Computed values

DFT (r2SCAN) gives ZnNiGe₂O₆ [C2/c, No. 15] (start: r²SCAN) an Eg (r2SCAN starting point of G0W0) of 2.17 eV. RPBE gives the (210) surface of AgSbTe2 [P4/mmm] (remark: perhaps lowered by a distortion) a surface energy per unit area of 0.04 J m⁻². DFT-r2SCAN gives ζ-Mn₂N an atomic volume of 11.1 A^3/atom. r2SCAN+rVV10 predicts that a HfIn(1 1 0) slab [P4/mmm, No. 123] has a WF of 4.04 eV. DFT-r2SCAN predicts that a Ba₂ReN₃(1 0 0) slab [Cmce, No. 64] has a surface energy per unit area of 0.37 J m⁻². r2SCAN+U predicts that Lu₇CoW₈O₃₂ [C2, No. 5] has a magnetic moment of 0.02 Bohr magnetons per atom. r2SCAN+rVV10 gives Ba2CaBi2 [Cmc21] an enthalpy of formation of -1.15 eV/atom. DFT-r2SCAN predicts that a Ca₇Mg₄CdO₁₂(202̄1) slab [P3m1, No. 156] has a surface energy per unit area of 1.20 J m⁻². DFT-r2SCAN predicts that Fe₅Ga [C2/m, No. 12] has an enthalpy of formation of -0.09 eV/atom. HSEsol gives In3Al8Sb12As [P1] a calculated Eg of 0.72 eV. r2SCAN+rVV10 gives Co2Ir [Cm] an atomic volume of 12.1 A^3/atom. r2SCAN+rVV10 gives a CaPtCu(2 1 0) slab [Pnma, No. 62] a WF of 3.61 eV. r2SCAN+rVV10 predicts that LiBa₂In₃ [Cm, No. 8] has an atomic volume of 32.1 A^3/atom. DFT-r2SCAN gives L21 TmPd₂In a bulk modulus of 122 GPa. r2SCAN+U gives Ba3Fe3Ge2NbO14 [P321] (remark: the magnetic order is undecided) a magnetic moment of 0.22 Bohr magnetons per atom. r2SCAN+U gives SrMn₃(PO₄)₃ [Imma, No. 74] a shear modulus G of 50 GPa and a modulus of elasticity of 129 GPa. DFT-r2SCAN gives an YZrO₃(0 1 1) slab [C2, No. 5] a surface energy per unit area of 0.93 J m⁻². r2SCAN+rVV10 gives a neutral vacant Te site in CdZn₄Te₅ [P3m1, No. 156] (Te-rich chemical potentials) an E_form of 2.28 eV. DFT-r2SCAN gives Sr₃Ga₂O₆ [P2₁, No. 4] an enthalpy of formation of -2.61 eV/atom. DFT-r2SCAN predicts that LaAu₃ [P6₃/mmc, No. 194] has an atomic volume of 22.7 A^3/atom. DFT-r2SCAN gives Ba₅Ga₅Pb [P6̄m2, No. 187] a volumetric mass density of 5.98 g/cm³, a ΔE vs. competing phases of 9 meV atom⁻¹, an E_coh of 3.07 eV/atom and a total DOS at the Fermi energy of 0.35 per eV per atom. DD-r2SCANH with spin-orbit coupling predicts that SbS2 [C2/m] has a DD-r²SCANH Eg(min. direct) − Eg(fundamental) of 0.31 eV. DFT-r2SCAN gives V₅Ga₂C₃ [R3̄m, No. 166] an enthalpy of formation of -0.60 eV/atom. DFT-r2SCAN predicts that a V₃N₂(011̄2) slab [R3̄c, No. 167] has a surface energy per unit area of 2.30 J m⁻².